Simulation summary

At the r²SCAN level, a Zn atom (bonded to 4 O; 3.93 Å from the defect) at an O vacancy (charge 0; the missing O was bonded to 1 Ga and 3 Zn; nearest metals Ga at 1.6 Å, Zn at 1.8 Å, Zn at 1.8 Å, Zn at 3.1 Å and Ga at 3.4 Å) in amorphous InGaZnO4 (cooled at 3 K/ps) (remark: such values missed their lab check; a learned potential made the glass; the sign means little, as η is near 1) shows a C_Q(⁶⁷Zn) of -19.2 MHz and an electric-field-gradient (EFG) asymmetry η of 1.